Simulation summary

We ran r²SCAN+rVV10 on the etch step (*Si)GeH2F → *SiH + GeHF(g) (GeHF leaving) on (111) surface of silicon with one H atop every top-layer Si atom (cell area 1.15 nm²) (remark: other bonds change too; the saddle covers only a later part of the step) and found that its zero-point-energy contribution to the activation barrier is -0.05 eV.
We ran r²SCAN+rVV10 on the reaction AsHC(CH3)3* → AsH2* + CH2C(CH3)2(g) (β-hydride elimination; the group's β H atom goes to the As atom that bore the alkyl) at the two atoms of one dimer (Ge-AsHC(CH3)3 and Ge-H) on Si(001)-(2×1) with first-layer atoms of Ge and all other surface sites capped by H (surface supercell of 2.36 nm²) (remark: a structure isn't fully relaxed) and found that its ZPE contribution to the activation energy is -0.16 eV.